Relaxed structures from a DFT study of IrCl(CO)3 adsorbed on Ir(111) precovered with 3.9 C2H5 per nm²

They can include metastable forms and reference structures, such as a clean host or a free molecule. Learned potentials proposed many of the starting structures, and made any amorphous part.

A slab (C11ClH20Ir97O3), relaxed in rev-vdW-DF2 with the first 64 atoms held:
132
Lattice="10.9144 0 0 -5.4572 9.4522 0 0 0 30" pbc="T T F"
Ir 1.364 0.788 6
Ir 4.093 0.788 6
Ir 6.822 0.788 6
Ir 9.55 0.788 6
Ir 0 3.151 6
Ir 2.729 3.151 6
Ir 5.457 3.151 6
Ir 8.186 3.151 6
Ir -1.364 5.514 6
Ir 1.364 5.514 6
Ir 4.093 5.514 6
Ir 6.822 5.514 6
Ir -2.729 7.877 6
Ir 0 7.877 6
Ir 2.729 7.877 6
Ir 5.457 7.877 6
Ir 0 0 8.228
Ir 2.729 0 8.228
Ir 5.457 0 8.228
Ir 8.186 0 8.228
Ir -1.364 2.363 8.228
Ir 1.364 2.363 8.228
Ir 4.093 2.363 8.228
Ir 6.822 2.363 8.228
Ir -2.729 4.726 8.228
Ir 0 4.726 8.228
Ir 2.729 4.726 8.228
Ir 5.457 4.726 8.228
Ir -4.093 7.089 8.228
Ir -1.364 7.089 8.228
Ir 1.364 7.089 8.228
Ir 4.093 7.089 8.228
Ir 0 1.575 10.456
Ir 2.729 1.575 10.456
Ir 5.457 1.575 10.456
Ir 8.186 1.575 10.456
Ir -1.364 3.938 10.456
Ir 1.364 3.938 10.456
Ir 4.093 3.938 10.456
Ir 6.822 3.938 10.456
Ir -2.729 6.301 10.456
Ir 0 6.301 10.456
Ir 2.729 6.301 10.456
Ir 5.457 6.301 10.456
Ir -4.093 8.665 10.456
Ir -1.364 8.665 10.456
Ir 1.364 8.665 10.456
Ir 4.093 8.665 10.456
Ir 1.364 0.788 12.684
Ir 4.093 0.788 12.684
Ir 6.822 0.788 12.684
Ir 9.55 0.788 12.684
Ir 0 3.151 12.684
Ir 2.729 3.151 12.684
Ir 5.457 3.151 12.684
Ir 8.186 3.151 12.684
Ir -1.364 5.514 12.684
Ir 1.364 5.514 12.684
Ir 4.093 5.514 12.684
Ir 6.822 5.514 12.684
Ir -2.729 7.877 12.684
Ir 0 7.877 12.684
Ir 2.729 7.877 12.684
Ir 5.457 7.877 12.684
Ir 5.457 0.014 14.892
Ir 6.816 2.348 14.896
Ir -1.355 2.366 14.917
Ir 1.36 2.375 14.921
Ir 4.097 2.376 14.938
Ir -2.705 4.718 14.908
Ir 0.002 4.72 14.943
Ir 2.717 4.715 14.909
Ir 5.456 4.716 14.897
Ir -4.096 7.095 14.903
Ir -1.336 7.072 14.906
Ir 1.363 7.076 14.881
Ir 4.092 7.093 14.888
Ir -2.741 9.448 14.902
Ir 2.744 9.441 14.901
Ir 5.452 9.441 14.915
Ir 6.831 3.924 17.041
Ir 2.725 6.319 17.023
Ir 5.461 6.297 17.031
Ir -1.355 8.678 17.036
Ir 1.355 8.668 17.042
Ir -0.001 1.528 17.067
Ir 2.723 1.537 17.058
Ir 8.181 1.545 17.054
Ir 4.118 3.927 17.118
Ir -2.74 6.289 17.051
Ir 5.468 1.545 17.227
Ir -1.415 3.901 17.202
Ir -4.066 8.642 17.209
Ir 4.073 8.652 17.225
Ir 1.367 3.866 17.261
Ir -0.031 6.331 17.259
C 1.369 3.635 19.248
H -3.183 7.089 19.236
C -3.72 8.063 19.233
C -1.692 3.69 19.315
H 7.033 3.913 19.258
C -0.122 6.371 19.275
C 3.888 8.44 19.344
C 5.342 1.601 19.355
Cl 4.225 4.711 19.408
Ir 1.733 5.64 19.392
H 9.357 2.62 19.506
H 2.819 8.247 19.537
H 4.269 1.569 19.589
H 5.692 2.596 19.647
H 4.409 7.498 19.571
H 6.203 7.854 19.649
H -1.885 9.078 19.75
H -0.86 4.206 19.805
H 0.357 8.972 19.845
H -0.099 0.513 19.93
C 7.915 4.178 19.896
H 7.19 0.643 19.951
H -3.023 5.267 20.029
C 6.11 0.544 20.118
H 2.108 0.595 20.071
O 1.284 2.802 20.087
O -0.92 6.718 20.091
C -2.93 9.031 20.085
C 9.835 0.117 20.23
H 9.129 0.958 20.235
H 7.713 3.705 20.876
H -2.914 8.678 21.133
H 5.927 0.655 21.204
C 1.967 6.029 21.216
H 4.465 9.217 21.275
O 2.12 6.32 22.324

A slab (C11ClH20Ir97O3), relaxed in rev-vdW-DF2 with the first 64 atoms held:
132
Lattice="10.9144 0 0 -5.4572 9.4522 0 0 0 30" pbc="T T F"
Ir 1.364 0.788 6
Ir 4.093 0.788 6
Ir 6.822 0.788 6
Ir 9.55 0.788 6
Ir 0 3.151 6
Ir 2.729 3.151 6
Ir 5.457 3.151 6
Ir 8.186 3.151 6
Ir -1.364 5.514 6
Ir 1.364 5.514 6
Ir 4.093 5.514 6
Ir 6.822 5.514 6
Ir -2.729 7.877 6
Ir 0 7.877 6
Ir 2.729 7.877 6
Ir 5.457 7.877 6
Ir 0 0 8.228
Ir 2.729 0 8.228
Ir 5.457 0 8.228
Ir 8.186 0 8.228
Ir -1.364 2.363 8.228
Ir 1.364 2.363 8.228
Ir 4.093 2.363 8.228
Ir 6.822 2.363 8.228
Ir -2.729 4.726 8.228
Ir 0 4.726 8.228
Ir 2.729 4.726 8.228
Ir 5.457 4.726 8.228
Ir -4.093 7.089 8.228
Ir -1.364 7.089 8.228
Ir 1.364 7.089 8.228
Ir 4.093 7.089 8.228
Ir 0 1.575 10.456
Ir 2.729 1.575 10.456
Ir 5.457 1.575 10.456
Ir 8.186 1.575 10.456
Ir -1.364 3.938 10.456
Ir 1.364 3.938 10.456
Ir 4.093 3.938 10.456
Ir 6.822 3.938 10.456
Ir -2.729 6.301 10.456
Ir 0 6.301 10.456
Ir 2.729 6.301 10.456
Ir 5.457 6.301 10.456
Ir -4.093 8.665 10.456
Ir -1.364 8.665 10.456
Ir 1.364 8.665 10.456
Ir 4.093 8.665 10.456
Ir 1.364 0.788 12.684
Ir 4.093 0.788 12.684
Ir 6.822 0.788 12.684
Ir 9.55 0.788 12.684
Ir 0 3.151 12.684
Ir 2.729 3.151 12.684
Ir 5.457 3.151 12.684
Ir 8.186 3.151 12.684
Ir -1.364 5.514 12.684
Ir 1.364 5.514 12.684
Ir 4.093 5.514 12.684
Ir 6.822 5.514 12.684
Ir -2.729 7.877 12.684
Ir 0 7.877 12.684
Ir 2.729 7.877 12.684
Ir 5.457 7.877 12.684
Ir 2.725 0.003 14.898
Ir 5.457 0.026 14.901
Ir -1.362 2.359 14.886
Ir 1.378 2.383 14.899
Ir 4.114 2.394 14.942
Ir 0.003 4.731 14.905
Ir 2.73 4.726 14.918
Ir 5.465 4.719 14.927
Ir 8.178 4.718 14.904
Ir -4.096 7.1 14.896
Ir -1.341 7.075 14.912
Ir 1.37 7.078 14.877
Ir 4.096 7.09 14.891
Ir 2.734 9.445 14.892
Ir 5.462 9.437 14.908
Ir 6.825 2.363 14.961
Ir 0.032 1.577 17.014
Ir 2.735 1.563 17.05
Ir -2.754 6.309 17.049
Ir 2.722 6.339 17.046
Ir 5.464 6.345 17.047
Ir 1.345 8.648 17.027
Ir -1.375 8.666 17.036
Ir 8.183 1.545 17.087
Ir -1.373 3.926 17.05
Ir 4.117 3.946 17.146
Ir 5.435 1.536 17.238
Ir 1.357 3.884 17.248
Ir 6.868 3.939 17.213
Ir -4.071 8.661 17.225
Ir 4.086 8.671 17.191
Ir -0.053 6.338 17.255
H 8.532 1.134 18.937
C 9.178 0.161 19.05
C 1.11 3.65 19.221
C 5.401 0.997 19.321
C 7.09 4.012 19.338
H -1.617 4.059 19.263
C -0.24 6.386 19.259
C -3.824 8.79 19.344
H 10.126 0.584 19.424
Cl 4.014 4.783 19.431
Ir 1.604 5.61 19.422
H -0.097 9.346 19.355
H -2.745 8.893 19.529
H 1.165 0.293 19.629
H 6.744 5.019 19.59
H 6.392 1.28 19.708
H 3.308 1.523 19.728
H 6.352 3.303 19.73
H 2.009 8.499 19.829
C 8.458 3.755 19.943
H 5.553 7.315 19.876
O 0.813 2.822 20.021
O -1.074 6.772 20.022
H -3.677 6.768 20.084
C 3.012 8.827 20.14
C 4.3 1.552 20.209
H 8.635 2.7 20.189
C -4.349 7.633 20.168
H 3.595 7.931 20.395
H 4.481 2.592 20.503
H -2.299 4.355 20.856
H 4.232 0.947 21.132
H 2.906 9.435 21.056
H -4.38 7.918 21.237
C 1.678 5.894 21.275
O 1.712 6.103 22.411

A slab (C11ClH20Ir97O3), relaxed in rev-vdW-DF2 with the first 64 atoms held:
132
Lattice="10.9144 0 0 -5.4572 9.4522 0 0 0 30" pbc="T T F"
Ir 1.364 0.788 6
Ir 4.093 0.788 6
Ir 6.822 0.788 6
Ir 9.55 0.788 6
Ir 0 3.151 6
Ir 2.729 3.151 6
Ir 5.457 3.151 6
Ir 8.186 3.151 6
Ir -1.364 5.514 6
Ir 1.364 5.514 6
Ir 4.093 5.514 6
Ir 6.822 5.514 6
Ir -2.729 7.877 6
Ir 0 7.877 6
Ir 2.729 7.877 6
Ir 5.457 7.877 6
Ir 0 0 8.228
Ir 2.729 0 8.228
Ir 5.457 0 8.228
Ir 8.186 0 8.228
Ir -1.364 2.363 8.228
Ir 1.364 2.363 8.228
Ir 4.093 2.363 8.228
Ir 6.822 2.363 8.228
Ir -2.729 4.726 8.228
Ir 0 4.726 8.228
Ir 2.729 4.726 8.228
Ir 5.457 4.726 8.228
Ir -4.093 7.089 8.228
Ir -1.364 7.089 8.228
Ir 1.364 7.089 8.228
Ir 4.093 7.089 8.228
Ir 0 1.575 10.456
Ir 2.729 1.575 10.456
Ir 5.457 1.575 10.456
Ir 8.186 1.575 10.456
Ir -1.364 3.938 10.456
Ir 1.364 3.938 10.456
Ir 4.093 3.938 10.456
Ir 6.822 3.938 10.456
Ir -2.729 6.301 10.456
Ir 0 6.301 10.456
Ir 2.729 6.301 10.456
Ir 5.457 6.301 10.456
Ir -4.093 8.665 10.456
Ir -1.364 8.665 10.456
Ir 1.364 8.665 10.456
Ir 4.093 8.665 10.456
Ir 1.364 0.788 12.684
Ir 4.093 0.788 12.684
Ir 6.822 0.788 12.684
Ir 9.55 0.788 12.684
Ir 0 3.151 12.684
Ir 2.729 3.151 12.684
Ir 5.457 3.151 12.684
Ir 8.186 3.151 12.684
Ir -1.364 5.514 12.684
Ir 1.364 5.514 12.684
Ir 4.093 5.514 12.684
Ir 6.822 5.514 12.684
Ir -2.729 7.877 12.684
Ir 0 7.877 12.684
Ir 2.729 7.877 12.684
Ir 5.457 7.877 12.684
Ir 5.456 0.009 14.89
Ir 6.818 2.347 14.892
Ir -1.353 2.372 14.907
Ir 1.361 2.378 14.914
Ir 4.099 2.371 14.926
Ir -2.711 4.718 14.905
Ir 2.721 4.715 14.905
Ir 5.461 4.723 14.891
Ir -1.35 7.072 14.9
Ir 1.363 7.07 14.881
Ir 4.101 7.092 14.909
Ir 6.807 7.09 14.941
Ir -2.746 9.444 14.902
Ir 2.747 9.444 14.895
Ir 5.457 9.443 14.918
Ir 0.001 4.72 14.955
Ir 2.737 1.556 17.048
Ir 8.187 1.556 17.043
Ir 6.84 3.894 17.033
Ir 2.712 6.332 17.018
Ir -1.367 8.664 17.03
Ir 1.372 8.672 17.026
Ir -0.003 1.555 17.056
Ir 4.133 3.897 17.092
Ir -2.732 6.29 17.067
Ir 5.475 6.293 17.091
Ir 5.463 1.532 17.24
Ir -1.423 3.914 17.228
Ir -4.065 8.663 17.221
Ir 4.078 8.678 17.225
Ir 1.38 3.874 17.274
Ir -0.032 6.349 17.265
Cl 4.762 5.147 19.145
C 5.454 1.029 19.329
C 1.415 3.678 19.266
Ir 1.717 5.685 19.345
C -0.041 6.628 19.262
C 3.84 8.599 19.337
C -3.686 8.823 19.327
C -1.59 3.811 19.362
H -2.705 9.311 19.438
H -0.366 9.442 19.398
H 2.873 8.087 19.493
H 6.511 1.004 19.633
H -1.074 2.884 19.623
H 7.284 3.056 19.614
H 1.025 0.087 19.695
H -2.994 6.8 19.706
H 4.622 7.92 19.695
H 8.514 1.128 19.769
H -0.986 4.637 19.753
H 7.447 4.809 19.861
H 10.266 0.979 20.026
H 3.584 1.961 19.975
C 7.951 3.845 20
C 9.308 0.444 20.111
O 1.333 2.852 20.114
O -0.688 7.183 20.093
C -3.692 7.54 20.13
H 6.232 7.073 20.194
C 4.641 1.896 20.27
H 5.036 2.917 20.35
H 8.044 3.679 21.091
C 2.282 6.04 21.097
H 9.136 0.247 21.186
H -3.344 7.743 21.159
H 4.672 1.447 21.281
O 2.661 6.288 22.163

A slab (C11ClH20Ir97O3), relaxed in rev-vdW-DF2 with the first 64 atoms held:
132
Lattice="10.9144 0 0 -5.4572 9.4522 0 0 0 30" pbc="T T F"
Ir 1.364 0.788 6
Ir 4.093 0.788 6
Ir 6.822 0.788 6
Ir 9.55 0.788 6
Ir 0 3.151 6
Ir 2.729 3.151 6
Ir 5.457 3.151 6
Ir 8.186 3.151 6
Ir -1.364 5.514 6
Ir 1.364 5.514 6
Ir 4.093 5.514 6
Ir 6.822 5.514 6
Ir -2.729 7.877 6
Ir 0 7.877 6
Ir 2.729 7.877 6
Ir 5.457 7.877 6
Ir 0 0 8.228
Ir 2.729 0 8.228
Ir 5.457 0 8.228
Ir 8.186 0 8.228
Ir -1.364 2.363 8.228
Ir 1.364 2.363 8.228
Ir 4.093 2.363 8.228
Ir 6.822 2.363 8.228
Ir -2.729 4.726 8.228
Ir 0 4.726 8.228
Ir 2.729 4.726 8.228
Ir 5.457 4.726 8.228
Ir -4.093 7.089 8.228
Ir -1.364 7.089 8.228
Ir 1.364 7.089 8.228
Ir 4.093 7.089 8.228
Ir 0 1.575 10.456
Ir 2.729 1.575 10.456
Ir 5.457 1.575 10.456
Ir 8.186 1.575 10.456
Ir -1.364 3.938 10.456
Ir 1.364 3.938 10.456
Ir 4.093 3.938 10.456
Ir 6.822 3.938 10.456
Ir -2.729 6.301 10.456
Ir 0 6.301 10.456
Ir 2.729 6.301 10.456
Ir 5.457 6.301 10.456
Ir -4.093 8.665 10.456
Ir -1.364 8.665 10.456
Ir 1.364 8.665 10.456
Ir 4.093 8.665 10.456
Ir 1.364 0.788 12.684
Ir 4.093 0.788 12.684
Ir 6.822 0.788 12.684
Ir 9.55 0.788 12.684
Ir 0 3.151 12.684
Ir 2.729 3.151 12.684
Ir 5.457 3.151 12.684
Ir 8.186 3.151 12.684
Ir -1.364 5.514 12.684
Ir 1.364 5.514 12.684
Ir 4.093 5.514 12.684
Ir 6.822 5.514 12.684
Ir -2.729 7.877 12.684
Ir 0 7.877 12.684
Ir 2.729 7.877 12.684
Ir 5.457 7.877 12.684
Ir 2.716 0.006 14.934
Ir -1.352 2.363 14.898
Ir 1.359 2.359 14.925
Ir 4.081 2.352 14.908
Ir 6.834 2.373 14.896
Ir -2.713 4.7 14.934
Ir 0.01 4.725 14.89
Ir 2.732 4.737 14.907
Ir 5.468 4.72 14.9
Ir -4.093 7.098 14.9
Ir -1.36 7.084 14.88
Ir 1.384 7.092 14.916
Ir 4.087 7.085 14.903
Ir -5.449 9.445 14.91
Ir 0.017 9.446 14.904
Ir 2.732 9.448 14.909
Ir 5.475 1.57 17.041
Ir 4.1 3.933 17.04
Ir -2.734 6.312 17.035
Ir 0.01 6.334 17.044
Ir -0.017 1.566 17.119
Ir 2.741 1.565 17.142
Ir 8.191 1.573 17.052
Ir 1.363 3.938 17.091
Ir 5.45 6.295 17.052
Ir -1.336 8.646 17.05
Ir 4.106 8.66 17.067
Ir 6.786 3.92 17.224
Ir -1.383 3.981 17.247
Ir 2.752 6.287 17.208
Ir -4.087 8.625 17.215
Ir 1.371 8.681 17.235
C -1.194 4.469 19.146
C 2.755 5.892 19.308
H -3.725 7.008 19.334
C -3.733 8.112 19.282
Ir 0.244 3.014 19.393
C 6.743 3.799 19.352
H 2.721 4.799 19.396
C 1.382 8.955 19.351
H 7.023 0.574 19.533
Cl 2.604 1.781 19.492
H -2.704 8.432 19.501
H 7.626 3.212 19.639
H 5.368 2.142 19.683
H 4.593 3.734 19.719
H 6.907 4.828 19.705
H 4.878 6.15 19.735
H 1.784 6.272 19.661
H 2.274 8.421 19.697
H -0.741 9.095 19.818
O -1.6 5.261 19.94
H -0.096 7.44 19.937
H 5.212 8.807 19.919
C 5.515 3.194 19.985
C 3.891 6.43 20.142
C 0.145 8.502 20.103
H 3.862 7.521 20.223
C -4.692 8.672 20.32
C -0.902 1.912 20.428
H 1.113 0.188 20.692
C 0.955 3.943 20.896
O 9.244 1.335 21.065
H 5.601 3.21 21.09
H 3.829 6.023 21.17
H 6.152 7.984 21.181
H 0.294 8.644 21.191
O 1.346 4.427 21.866

A slab (C11ClH20Ir97O3), relaxed in rev-vdW-DF2 with the first 64 atoms held:
132
Lattice="10.9144 0 0 -5.4572 9.4522 0 0 0 35" pbc="T T F"
Ir 1.364 0.788 6
Ir 4.093 0.788 6
Ir 6.822 0.788 6
Ir 9.55 0.788 6
Ir 0 3.151 6
Ir 2.729 3.151 6
Ir 5.457 3.151 6
Ir 8.186 3.151 6
Ir -1.364 5.514 6
Ir 1.364 5.514 6
Ir 4.093 5.514 6
Ir 6.822 5.514 6
Ir -2.729 7.877 6
Ir 0 7.877 6
Ir 2.729 7.877 6
Ir 5.457 7.877 6
Ir 0 0 8.228
Ir 2.729 0 8.228
Ir 5.457 0 8.228
Ir 8.186 0 8.228
Ir -1.364 2.363 8.228
Ir 1.364 2.363 8.228
Ir 4.093 2.363 8.228
Ir 6.822 2.363 8.228
Ir -2.729 4.726 8.228
Ir 0 4.726 8.228
Ir 2.729 4.726 8.228
Ir 5.457 4.726 8.228
Ir -4.093 7.089 8.228
Ir -1.364 7.089 8.228
Ir 1.364 7.089 8.228
Ir 4.093 7.089 8.228
Ir 0 1.575 10.456
Ir 2.729 1.575 10.456
Ir 5.457 1.575 10.456
Ir 8.186 1.575 10.456
Ir -1.364 3.938 10.456
Ir 1.364 3.938 10.456
Ir 4.093 3.938 10.456
Ir 6.822 3.938 10.456
Ir -2.729 6.301 10.456
Ir 0 6.301 10.456
Ir 2.729 6.301 10.456
Ir 5.457 6.301 10.456
Ir -4.093 8.665 10.456
Ir -1.364 8.665 10.456
Ir 1.364 8.665 10.456
Ir 4.093 8.665 10.456
Ir 1.364 0.788 12.684
Ir 4.093 0.788 12.684
Ir 6.822 0.788 12.684
Ir 9.55 0.788 12.684
Ir 0 3.151 12.684
Ir 2.729 3.151 12.684
Ir 5.457 3.151 12.684
Ir 8.186 3.151 12.684
Ir -1.364 5.514 12.684
Ir 1.364 5.514 12.684
Ir 4.093 5.514 12.684
Ir 6.822 5.514 12.684
Ir -2.729 7.877 12.684
Ir 0 7.877 12.684
Ir 2.729 7.877 12.684
Ir 5.457 7.877 12.684
Ir 2.734 0.002 14.914
Ir 8.191 0.001 14.911
Ir 1.373 2.356 14.909
Ir 4.092 2.356 14.912
Ir 6.833 2.356 14.911
Ir 9.548 2.354 14.912
Ir -2.724 4.722 14.885
Ir 0.005 4.727 14.91
Ir 2.736 4.722 14.886
Ir 5.462 4.729 14.914
Ir -1.353 7.081 14.911
Ir 1.363 7.082 14.911
Ir 4.102 7.082 14.91
Ir 6.821 7.082 14.91
Ir -5.452 9.447 14.886
Ir 0.006 9.449 14.884
Ir 0.008 1.562 17.067
Ir 5.469 1.565 17.065
Ir -1.364 3.938 17.066
Ir 1.38 3.936 17.065
Ir 4.088 3.942 17.068
Ir 6.836 3.928 17.067
Ir -2.714 6.288 17.065
Ir 2.743 6.291 17.067
Ir -4.101 8.666 17.068
Ir -1.352 8.656 17.064
Ir 1.363 8.667 17.067
Ir 4.107 8.659 17.068
Ir 2.736 1.571 17.237
Ir 5.475 6.294 17.244
Ir 8.195 1.574 17.257
Ir 0.015 6.3 17.25
C 2.783 1.549 19.367
C 8.176 1.529 19.388
C 5.449 6.248 19.375
C 0.036 6.267 19.38
H 2.885 0.492 19.659
H 8.988 0.844 19.68
H 7.222 1.058 19.672
H 3.714 2.061 19.658
H 5.362 5.186 19.657
H -0.827 5.651 19.679
H 0.95 5.723 19.667
H 4.512 6.747 19.67
H 0.638 1.682 19.781
H 1.481 3.25 19.809
H -1.651 3.382 19.8
H 7.488 3.551 19.849
H -3.32 6.413 19.773
H -4.19 7.966 19.821
H -0.917 8.193 19.787
H 0.862 8.246 19.802
C 1.586 2.179 20.06
C 8.326 2.871 20.084
C 6.64 6.891 20.064
C -0.012 7.622 20.063
H 1.695 2.099 21.158
H 8.338 2.728 21.182
H 6.545 6.801 21.164
H -0.018 7.503 21.163
Cl 5.396 1.448 22.268
O 2.215 2.227 24.099
C 3.348 2.269 24.242
Ir 5.27 2.307 24.439
O 8.337 2.12 24.51
C 7.197 2.202 24.5
C 5.161 3.025 26.15
O 5.092 3.472 27.213

A slab (C11ClH20Ir97O3), relaxed in rev-vdW-DF2 with the first 64 atoms held:
132
Lattice="10.9144 0 0 -5.4572 9.4522 0 0 0 35" pbc="T T F"
Ir 1.364 0.788 6
Ir 4.093 0.788 6
Ir 6.822 0.788 6
Ir 9.55 0.788 6
Ir 0 3.151 6
Ir 2.729 3.151 6
Ir 5.457 3.151 6
Ir 8.186 3.151 6
Ir -1.364 5.514 6
Ir 1.364 5.514 6
Ir 4.093 5.514 6
Ir 6.822 5.514 6
Ir -2.729 7.877 6
Ir 0 7.877 6
Ir 2.729 7.877 6
Ir 5.457 7.877 6
Ir 0 0 8.228
Ir 2.729 0 8.228
Ir 5.457 0 8.228
Ir 8.186 0 8.228
Ir -1.364 2.363 8.228
Ir 1.364 2.363 8.228
Ir 4.093 2.363 8.228
Ir 6.822 2.363 8.228
Ir -2.729 4.726 8.228
Ir 0 4.726 8.228
Ir 2.729 4.726 8.228
Ir 5.457 4.726 8.228
Ir -4.093 7.089 8.228
Ir -1.364 7.089 8.228
Ir 1.364 7.089 8.228
Ir 4.093 7.089 8.228
Ir 0 1.575 10.456
Ir 2.729 1.575 10.456
Ir 5.457 1.575 10.456
Ir 8.186 1.575 10.456
Ir -1.364 3.938 10.456
Ir 1.364 3.938 10.456
Ir 4.093 3.938 10.456
Ir 6.822 3.938 10.456
Ir -2.729 6.301 10.456
Ir 0 6.301 10.456
Ir 2.729 6.301 10.456
Ir 5.457 6.301 10.456
Ir -4.093 8.665 10.456
Ir -1.364 8.665 10.456
Ir 1.364 8.665 10.456
Ir 4.093 8.665 10.456
Ir 1.364 0.788 12.684
Ir 4.093 0.788 12.684
Ir 6.822 0.788 12.684
Ir 9.55 0.788 12.684
Ir 0 3.151 12.684
Ir 2.729 3.151 12.684
Ir 5.457 3.151 12.684
Ir 8.186 3.151 12.684
Ir -1.364 5.514 12.684
Ir 1.364 5.514 12.684
Ir 4.093 5.514 12.684
Ir 6.822 5.514 12.684
Ir -2.729 7.877 12.684
Ir 0 7.877 12.684
Ir 2.729 7.877 12.684
Ir 5.457 7.877 12.684
Ir 2.734 0.002 14.915
Ir 8.19 0.001 14.91
Ir 1.374 2.356 14.909
Ir 4.092 2.356 14.912
Ir 6.833 2.356 14.91
Ir 9.549 2.354 14.912
Ir -2.723 4.723 14.885
Ir 0.005 4.726 14.911
Ir 2.736 4.722 14.886
Ir 5.463 4.729 14.914
Ir -1.353 7.082 14.911
Ir 1.363 7.081 14.911
Ir 4.102 7.082 14.911
Ir 6.821 7.082 14.91
Ir -5.451 9.447 14.886
Ir 0.006 9.449 14.884
Ir 0.011 1.562 17.067
Ir 5.471 1.566 17.064
Ir -1.363 3.938 17.066
Ir 1.383 3.935 17.065
Ir 4.089 3.942 17.068
Ir 6.838 3.929 17.067
Ir -2.713 6.289 17.065
Ir 2.743 6.291 17.067
Ir -4.1 8.667 17.069
Ir -1.35 8.657 17.064
Ir 1.364 8.666 17.067
Ir 4.108 8.659 17.067
Ir 2.738 1.571 17.242
Ir 5.476 6.295 17.243
Ir 8.197 1.574 17.254
Ir 0.015 6.301 17.252
C 2.794 1.545 19.374
C 8.19 1.524 19.385
C 0.034 6.258 19.382
C 5.451 6.26 19.373
H 2.909 0.488 19.661
H 8.996 0.829 19.673
H 7.232 1.059 19.669
H 3.721 2.069 19.658
H 5.376 5.197 19.658
H -0.831 5.643 19.676
H 0.946 5.71 19.668
H 4.508 6.748 19.667
H 0.653 1.648 19.804
H 1.473 3.228 19.825
H -1.613 3.362 19.799
H -3.322 6.446 19.778
H -4.204 7.992 19.808
H -0.914 8.184 19.802
H 0.866 8.229 19.822
H 7.531 3.554 19.853
C 1.595 2.159 20.075
C 8.358 2.862 20.085
C 6.634 6.919 20.061
C -0.011 7.608 20.076
H 1.714 2.082 21.173
H 8.382 2.72 21.183
H 6.535 6.841 21.161
H -0.022 7.472 21.174
O 0.748 8.44 23.797
C 6.078 0.075 24.12
O 8.698 2.61 24.151
C 7.601 2.333 24.375
Ir 5.827 1.892 24.727
Cl 3.586 1.363 25.089
C 5.475 3.627 25.497
O 5.253 4.637 25.981

A slab (C8H20Ir96), relaxed in rev-vdW-DF2 with the first 64 atoms held:
124
Lattice="10.9144 0 0 -5.4572 9.4522 0 0 0 30" pbc="T T F"
Ir 1.364 0.788 6
Ir 4.093 0.788 6
Ir 6.822 0.788 6
Ir 9.55 0.788 6
Ir 0 3.151 6
Ir 2.729 3.151 6
Ir 5.457 3.151 6
Ir 8.186 3.151 6
Ir -1.364 5.514 6
Ir 1.364 5.514 6
Ir 4.093 5.514 6
Ir 6.822 5.514 6
Ir -2.729 7.877 6
Ir 0 7.877 6
Ir 2.729 7.877 6
Ir 5.457 7.877 6
Ir 0 0 8.228
Ir 2.729 0 8.228
Ir 5.457 0 8.228
Ir 8.186 0 8.228
Ir -1.364 2.363 8.228
Ir 1.364 2.363 8.228
Ir 4.093 2.363 8.228
Ir 6.822 2.363 8.228
Ir -2.729 4.726 8.228
Ir 0 4.726 8.228
Ir 2.729 4.726 8.228
Ir 5.457 4.726 8.228
Ir -4.093 7.089 8.228
Ir -1.364 7.089 8.228
Ir 1.364 7.089 8.228
Ir 4.093 7.089 8.228
Ir 0 1.575 10.456
Ir 2.729 1.575 10.456
Ir 5.457 1.575 10.456
Ir 8.186 1.575 10.456
Ir -1.364 3.938 10.456
Ir 1.364 3.938 10.456
Ir 4.093 3.938 10.456
Ir 6.822 3.938 10.456
Ir -2.729 6.301 10.456
Ir 0 6.301 10.456
Ir 2.729 6.301 10.456
Ir 5.457 6.301 10.456
Ir -4.093 8.665 10.456
Ir -1.364 8.665 10.456
Ir 1.364 8.665 10.456
Ir 4.093 8.665 10.456
Ir 1.364 0.788 12.684
Ir 4.093 0.788 12.684
Ir 6.822 0.788 12.684
Ir 9.55 0.788 12.684
Ir 0 3.151 12.684
Ir 2.729 3.151 12.684
Ir 5.457 3.151 12.684
Ir 8.186 3.151 12.684
Ir -1.364 5.514 12.684
Ir 1.364 5.514 12.684
Ir 4.093 5.514 12.684
Ir 6.822 5.514 12.684
Ir -2.729 7.877 12.684
Ir 0 7.877 12.684
Ir 2.729 7.877 12.684
Ir 5.457 7.877 12.684
Ir 5.465 0.017 14.906
Ir 8.21 0.001 14.918
Ir 4.105 2.349 14.91
Ir 6.822 2.348 14.91
Ir -1.358 2.363 14.918
Ir 1.361 2.35 14.896
Ir -2.713 4.714 14.909
Ir -0.009 4.714 14.907
Ir 2.732 4.723 14.894
Ir 5.469 4.726 14.896
Ir -4.093 7.1 14.909
Ir -1.359 7.089 14.884
Ir 1.371 7.091 14.89
Ir 4.104 7.105 14.903
Ir -2.737 9.441 14.911
Ir 5.458 9.437 14.932
Ir 0.026 1.565 17.074
Ir 2.718 1.576 17.064
Ir 8.191 1.583 17.072
Ir 1.387 3.931 17.07
Ir 4.096 3.947 17.066
Ir 6.827 3.942 17.059
Ir -2.703 6.282 17.057
Ir 0.016 6.31 17.062
Ir 2.729 6.284 17.06
Ir 5.455 6.277 17.061
Ir -1.336 8.657 17.054
Ir 1.362 8.658 17.065
Ir 5.461 1.58 17.23
Ir -1.343 3.934 17.239
Ir -4.048 8.634 17.226
Ir 4.075 8.656 17.215
C -3.757 8.188 19.297
C 3.82 8.585 19.335
C 5.322 1.809 19.351
C -1.167 4.058 19.366
H -3.294 7.183 19.371
H 2.753 8.394 19.529
H 4.247 1.819 19.579
H 5.703 2.816 19.58
H -0.615 4.99 19.571
H -0.513 3.224 19.665
H 4.354 7.68 19.665
H 6.149 8.088 19.709
H 9.133 1.251 19.809
H -1.872 9.154 19.76
H -0.131 0.626 19.89
H 7.787 4.874 19.887
H 0.28 9.192 19.939
H 2.17 0.753 20
H 7.134 0.827 20.038
H 7.88 3.104 19.982
C 9.731 0.371 20.089
C -2.921 9.17 20.093
C 6.049 0.768 20.183
C 8.447 4.032 20.151
H 9.618 0.223 21.181
H -2.256 4.1 21.235
H -2.934 8.899 21.166
H 5.845 0.935 21.258
